Compound & Symmetry & Case & Method & Remark & Result \\
\hline
SiSTe & P2$_{1}$/c & 2D sheet, N = 2 layers & TASK & - & electron affinity 2.9 eV \\
Rb$_{2}$PdH$_{4}$(100) & P4$_{2}$/mnm & 5.8 Å thick film & HISS & - & electron affinity 1.0 eV \\
Y$_{2}$CrMnO$_{6}$(010) & P2$_{1}$/c & 11.3 Å thick film & HSEsol & not the ground state & largest spin moment on one atom 3.427 μB \\
Cr3Si-type Mo$_{3}$Sn & - & - & BEEF-vdW & - & density of states within about 0.4 eV of the Fermi level 0.623 states/eV per atom \\
Ga$_{6}$Te$_{2}$Se$_{3}$S & Cm & 2D sheet, layer count 1 & r2SCAN+D3(BJ) & - & mean distance to the nearest neighbour 2.449 Å; height between the outermost atoms 5.419 Å; lattice constant a 3.851 Å; lattice constant b 22.18 Å \\
Mo$_{4}$AlGeC$_{2}$ & P$\bar{6}$m2 & Sb on the Ge site, sublattice concentration 1/4 & r2SCAN & - & lattice constant a 3.087 Å; lattice constant c 13.08 Å; mean distance from the doped site to its 6 nearest neighbours 2.783 Å; change in volume per atom 1.452 % \\
PtTe$_{2}$ (platinum ditelluride) & P$\bar{3}$m1 & B on the Pt site, sublattice concentration 1/18 & MS-PBEl & - & density of states within about 0.4 eV of the Fermi level 0.368 states/eV per atom \\
InAl$_{5}$As$_{6}$ & R3 & neutral As monovacancy (site 3 of 4), supercell size: 24 atoms, reference: pure elements & r2SCAN & - & formation energy 4.8 eV \\
ScFe$_{4}$Ga & F$\bar{4}$3m & neutral Sc monovacancy, supercell size: 24 atoms, reference: pure elements & HSE06 & doubtful: it includes the strain energy of another functional's geometry & formation energy 3.2 eV \\
Fe$_{2}$PdAl$_{2}$B$_{2}$ & Cmmm & - & PBEsol & - & formation energy -0.6 eV/atom \\
IrO2 & P42/mnm & Co substituting for Ir, 25% Co & PBEsol+DMFT & - & largest lasting moment of a d shell in the paramagnet 0.134 μB; largest instantaneous moment of a d shell 1.230 μB \\
YCoSb$_{2}$(101) & P4/nmm & 7.8 Å thick film & PBEsol & - & calculated band gap 0.0 eV \\